First-principles data

At the r2SCAN+rVV10 level, RuO₄ on Si(100)-(2×1) with each dimer atom capped by a single Cl (coverage 0.85 per nm², intact) (remark: at best metastable, as a reacted form is lower in r2SCAN+rVV10; a bond of the surface opens) shows a shortest bond from adsorbate O to surface Si of 1.69 Å and a largest change in Ru-O bond length on adsorption of 0.226 Å. At the TASK on r2SCAN geometries level, Ge (Fd-3m) with Bi on 1.56% of the Ge sites (6.8×10²⁰ cm⁻³) (periodic array of neutral dopants, at the undoped r2SCAN lattice, no spin-orbit coupling, conduction band edge taken at L) (remark: not checked against measurements) shows a shift of the valence band edge on doping (aligned at the host's cores) of -0.038 eV, a spectral weight kept by the valence band edge of 99 %, a share of the valence band edge on Bi of 2.3 %, a shift of the conduction band edge on doping (aligned at the host's cores) of -0.091 eV, a spectral weight kept by the conduction band edge of 95 % and a share of the conduction band edge on Bi of 2.7 %. At the PBE0-D3(BJ)//ωB97X-D3(BJ) level, the gas-phase ion-pair formation e⁻ + Zr(OtBu)4 → Zr(OtBu)3⁺ + OtBu⁻ + e⁻ (remark: not checked against measurements) shows a thermochemical threshold energy at 0 K of 8.72 eV. At the r2SCAN+rVV10 level, HCOOH adsorbed on clean Cu(111) (0.88 nm² cell) shows a change in the cell's dipole moment on adsorption (positive if its positive end points outward) of 0.35 e Å, a change in work function on adsorption of -0.72 eV, a zero-point correction to the adsorption energy of 0.01 eV and a harmonic entropy of adsorption (250 °C, 1 bar) of -146 J/(mol K). At the CCSD(T) with measured sublimation enthalpies and rev-vdW-DF2's formation energy of the solid level, the reaction Mo(N(CH3)2)4(g) + 6 SiH2Cl2(g) → MoSi2(s) + 4 SiHCl3(g) + 4 CH3NCH2(g) + 6 H2(g) shows a reaction enthalpy at 298 K of -0.17 eV. According to rev-vdW-DF2 on r2SCAN+rVV10 geometries, the reaction Si-O + H2O → Si-OH + H-O of one molecule with one Si-O bond in amorphous Si₂N₂O network (at one 1.64 Å bond picked as typical, with the attacked Si bonded to 1 O and 3 N, and the leaving O to 2 Si at an angle of 114° to the bond) (remark: barely checked against measurements; a learned potential made the glass; probably about 0.2 eV too low, to judge by coupled cluster on molecules; the attacked bond doesn't fully break) has a transition-state energy (relative to the free gas and the empty glass) of 2.02 eV. According to LAK on r2SCAN geometries, an O atom (bonded to 2 Ga and 1 Zn; 2.43 Å from the defect) at an O vacancy holding one H (charge -1; as H on metal; the missing O was bonded to 2 In, 1 Ga and 1 Zn; nearest metals In at 2.0 Å, In at 2.2 Å, Ga at 2.2 Å, Zn at 2.3 Å and Ga at 3.5 Å) in amorphous oxide with a metal composition of In:Ga:Zn = 1:3:2 (remark: such values missed their lab check; a learned potential made the glass; metals trap two of the electrons, and in HSE06 such forms are almost never as stable as charge +1) has a quadrupole coupling C_Q of ¹⁷O of 4.74 MHz. According to DD-PBE0, O_i in a-In-Ga-Zn-O (In:Ga:Zn = 2:1:2) (at a site where it rests at charge 0 as a peroxide ion, with O bonded to Zn at 1.95 Å, In at 2.14 Å, and O bonded to In at 2.17 Å, In at 2.34 Å, Fermi level at the conduction band minimum, against ½O2) (remark: a learned potential made the glass; not checked against measurements, and a related check on crystals missed; one site in one model) has a formation energy (charge 0) of 0.89 eV and a formation energy (charge -2) of -0.96 eV. According to HSEsol, a F interstitial defect in c-indium(III) oxide (in its lowest form at each charge) (remark: the same atoms are lower as another defect; not checked against measurements) has a relaxation volume (charge +1, Fermi level at the valence band top) of 8.6 Å³ and a relaxation volume (charge +1, Fermi level at the conduction band bottom) of 14.2 Å³. According to r2SCAN ΔSCF on r2SCAN+rVV10 geometries, a surface O atom (bonded to Si, and to Hf of the adsorbate; 0.4 Å below the adsorbate-free surface's top heavy atom) beside the adsorbed product of the step Hf-O-H* + ZnEt2 → Hf-O-ZnEt* + C2H6 (earlier: HfCl4 binds at O-H and loses Cl as HCl, then H2O replaces the grafted group's Cl with OH, releasing HCl (three times)) on hydroxylated α-cristobalite SiO₂(101) (single silanols, 4.9 OH/nm²) (coverage 0.61 per nm²) (remark: its lab check passed, but had no case like this; the product may have lower forms) has a core-level O 1s binding energy (from the vacuum level of the adsorbate-free surface, calibrated to one measured line) of 537.20 eV, a core-level O 1s binding-energy shift (relative to the substrate's own line) of -0.77 eV, an initial-state part of the O 1s shift (relative to the substrate's own line) of -0.24 eV and a final-state (screening) part of the O 1s shift (relative to the substrate's own line) of -0.53 eV. At the rev-vdW-DF2 level, the reaction Rh(PF3)2* → Rh(PF3)* + PF3* on Rh(211) (remark: this method missed its lab check; the saddle is mainly another motion than the bond's breaking) shows an activation barrier from the adsorbed reactant of 0.09 eV. At the RPBE ΔSCF on r2SCAN+rVV10 geometries level, an N atom (in C8H23N4Zr; bonded to 2 C and Zr, and to 2 W of the surface) of reacted Zr(NMe2)4 (split into C8H23N4Zr (on W) and H (on W)) on clean W(110) (coverage 0.88 per nm²) (remark: not checked against measurements; other products may be lower) shows a core-level N 1s binding-energy shift (relative to N bonded to 2 C and Zr in gaseous Zr(NMe2)4, after adding the adsorbate-free surface's work function) of 0.99 eV. At the rev-vdW-DF2 level, solid Zn(tmeda)(C8H4F3O2S)2 (C8H4F3O2S has SMILES O=C(C=C([O-])C(F)(F)F)c1cccs1) (molecular crystal, space group P21/c, 4 formula units per primitive cell) shows a density of 1.570 g/cm³, a lattice constant along the unique axis of 15.151 Å and a lowest optical phonon wavenumber at Γ of 14 cm-1. According to r2SCAN, a Sb-on-Sn substitution in rutile tin dioxide (charge +1, atom: O with 1 Sb at 2.00 Å and 2 Sn at 2.11 Å, 2.0 Å from the defect) has a Bader charge of O (ground state) of -1.27 e and a change in the Bader charge of O (from the perfect crystal) of 0.02 e. According to r2SCAN, an extra Ni atom in organosilicate glass (SiCOH) with two methyl groups to three Si (charge +1, Fermi level at mid-gap, mean over cells' lowest sites) (remark: not checked against measurements; the glass is a bond-switching model) has a solution energy (against bulk Ni) of 2.62 eV and a solution energy (against a free Ni atom) of -1.97 eV. According to r2SCAN+rVV10, a C atom (in C6H16NSi; bonded to 3 H and C; one of 4 alike) of reacted SiH3(NiPr2) (split into C6H16NSi (on Al and O) and H (on Al)) on bare α-Al2O3(0001) (coverage 0.73 per nm²) (remark: other products may be lower) has a bond length C-H of 1.09 Å, a bond length C-C of 1.52 Å and a height above the adsorbate-free surface's top heavy atom of 2.8 Å. According to HSE06 at r2SCAN's lattice, interstitial N in 4H-SiC (P63mc) (4H polytype, charge +1, C1 but nearly Cs symmetry, local vibrational mode: the highest of 3, mainly a stretch of C-N) has a harmonic wavenumber of 1472 cm-1. According to LDA, Pca2_1 HfO₂ with 12.5 cat.% Al filling consecutive cation layers one by one along the a axis and compensating V_O on 3.12% of O sites (stress-free, Hf28Al4O62 cell, single domain, axis 1 the long one and 3 along the polarization as counted from fluorite) (remark: not checked against measurements; uncertain, as one strain is very soft) has a piezoelectric constant d33 of -9.4 pm/V, a piezoelectric constant d31 of -9.9 pm/V, a piezoelectric constant d32 of -2.6 pm/V, a piezoelectric constant d15 of -16.8 pm/V and a piezoelectric constant d24 of 6.6 pm/V. At the r2SCAN level, a defect pair of a H interstitial defect and a F-on-O substitution in bixbyite yttria (charge 0) shows a Bader charge of Y (one atom 3.8 Å from the defect's centre) of 2.20 e, a Bader charge of Y (one atom 3.9 Å from the defect's centre) of 2.20 e, a Bader charge of Y (mean over 2 atoms 4.0 Å from the defect's centre) of 2.20 e, a Bader charge of O (one atom 4.3 Å from the defect's centre) of -1.45 e, a Bader charge of O (one atom 4.4 Å from the defect's centre) of -1.45 e and a Bader charge of O (mean over 2 atoms 4.5 Å from the defect's centre) of -1.46 e. According to HSE06, Mg on Ga's site in beta-Ga2O3 (C2/m) (on the Ga site with 6 O neighbours at a mean 2.00 Å, net spin 2 μB at charge +1 and 1 μB at charge 0, in a metastable form at charge 0) has a transition level above valence band (+1/0) of 0.43 eV and a transition level below conduction band (+1/0) of 3.77 eV. At the r2SCAN + harmonic transition-state theory level, a Si DB backed by three C atoms near the 4H-SiC(0001)/Al₂O₃ interface (0.8 Å into the 4H-SiC from interface 1, the Si face, (0001), of 4H-SiC against Al2O3, total charge 0, reaction: Si• + H2O → Si-OH + H) (remark: one path at one site in one model; an end point may not be fully relaxed; more than one step, with one saddle converged; only H's modes are counted, with one too many at the saddle; no tunnelling; not checked against measurements) shows a kinetic isotope effect on the forward rate, hydrogen over deuterium (at 125 °C) of 1.1 and a kinetic isotope effect on the forward rate, hydrogen over deuterium (at 400 °C) of 1.1. At the a collision-limit estimate on ωB97M(2)//PBE0-D3(BJ) level, the gas-phase reaction SiMe3(OMe) → SiMe2(OMe) + Me (remark: not checked against measurements) shows a log10 of an upper bound on the high-pressure rate constant in s⁻¹ (200 °C) of -24.8, a log10 of an upper bound on the high-pressure rate constant in s⁻¹ (300 °C) of -17.2 and a log10 of an upper bound on the high-pressure rate constant in s⁻¹ (400 °C) of -11.9. According to ωB97X-D3(BJ), the gas-phase ligand exchange HfCl4 + Zn(C2H5)2 → Hf(C2H5)Cl3 + Zn(C2H5)Cl has a Hf-Cl distance (reacting bond in the first reactant) of 2.31 Å, a Hf-Cl Mayer bond order (reacting bond in the first reactant) of 1.17, a Hirshfeld charge on the Hf in the first reactant of 0.66 e, a Zn-C distance (reacting bond in the second reactant) of 1.96 Å, a Zn-C Mayer bond order (reacting bond in the second reactant) of 0.97 and a Hirshfeld charge on the Zn in the second reactant of 0.48 e. According to r2SCAN ΔSCF on r2SCAN+rVV10 geometries, a surface Zn atom (bonded to 3 O, and to Cl of the adsorbate; 0.8 Å below the adsorbate-free surface's top heavy atom) beside intact adsorbed AlMe2Cl on amorphous InGaZnO4 with 6.9 OH per nm² (coverage 0.86 per nm²) (remark: its lab check passed, but had no case like this; one small patch, and a learned potential made the glass; the surface is metastable, as it has a lower form; a bond of the surface opens) has a core-level Zn 2p3/2 binding-energy shift (relative to the substrate's own line) of 0.69 eV, an initial-state part of the Zn 2p3/2 shift (relative to the substrate's own line) of 0.44 eV and a final-state (screening) part of the Zn 2p3/2 shift (relative to the substrate's own line) of 0.25 eV.